Formula, Symmetry, System, Functional, Remark, Result
Sn3GeSi8, C2, -, r2SCAN meta-GGA, -, direction-averaged hole mass mh (harmonic mean) 0.159 m0; enthalpy of mixing ΔH_mix from the I-4m2 end members GeSi2 and SnSi2 9.069 meV/atom
BiSbS3, Cm, "ultrathin sheet, 1L nanosheet", HSE06@PBE, doubtful, VBM depth below vacuum 6.65 eV
α-TiBr3, -, "ultrathin sheet, number of layers: 2", r2SCAN meta-GGA, -, magnetic moment 0.25 Bohr magnetons per atom
Ge7Si3, Cm, "Sb-for-Si substitution (next to 3 Ge and 1 Si), 1 out of 9", DFT (PBEsol), -, lattice parameter a 6.875 Å; b 20.00 Å; cell length c 3.989 Å; average distance from the impurity site to the 4 nearest atoms 2.630 Å; relative change in volume per atom 2.681 %